Formula & Space group & Case & Theory & Remark & Result & experimental value \\
\hline
ordered SnTe$_{0.25}$S$_{1.75}$ & P3m1 & +3% biaxial strain in the (0001) plane & r²SCAN-L & - & electron effective mass m* 0.50 m0 & - \\
chalcopyrite CuAlTe$_2$ & - & -1.5% uniaxial strain along [001] & r²SCAN & - & calculated lowest direct bandgap 1.672 eV & unstrained CuAlTe2 (chalcopyrite, I-42d): band gap 2.06 eV (300 K) \\
L21 FeCo$_2$Ge & - & - & LAK & - & DOS within ~0.2 eV of E$_F$ 0.146 states/eV per atom; spin polarization near the Fermi level 99.53 %; largest on-site spin moment 3.131 μB & - \\
Pd₂TeSeS₂ & P1 & - & GGA-PBEsol & - & average volume per atom 21 Å^3/atom & - \\
C$_8$H$_9$NOS & P$\bar{1}$ & at 1.5 GPa & SCAN+rVV10 & doubtful & electron effective mass m* 2.92 m0 & - \\
Cr$_3$Fe & Cmcm & -2.4% biaxial strain in the (001) plane & r²SCAN & - & maximum first-shell Fe–neighbour separation r$_{max}$ 2.829 angstrom; strain along the (001) plane normal -0.971 % & - \\
Ag$_{12}$CuAu & Cmmm & -1% uniaxial strain along [100] & r²SCAN & - & average volume per atom 17 Å^3/atom & - \\
YFe$_2$C$_2$ & I4/mmm & - & r²SCAN & - & min. optical phonon freq. at Γ (imag. as negative) 117.8 cm⁻¹ & - \\
NbSn$_2$Se$_2$S$_4$ & C2/m & -0.75% biaxial strain in the (001) plane & r²SCAN+D3(BJ)-ATM & - & DOS within ~0.2 eV of E$_F$ 0.222 states/eV per atom; E(ε) − E(0) 0.730 meV atom⁻¹; average of the two in-plane principal stresses (tension taken as positive) -0.699 GPa & - \\
Ti$_2$NbCo$_6$Ni$_3$ & R3m & +1% biaxial strain in the (11-20) plane & r²SCAN & - & average volume per atom 12 Å^3/atom & - \\
Li$_7$Mn$_5$O$_{12}$ & P2/m & -2% biaxial strain in the (100) plane & OFR2 & - & magnetic moment 0.5 Bohr magnetons per atom & - \\
chalcopyrite CdSiAs$_2$ & - & - & GGA-PBEsol & - & electron effective mass m* 0.05 m0 & - \\